Simulation summary

When YZr4N4 (No. 12) is calculated with r²SCAN+rVV10, the theoretical band gap is 0.00 eV.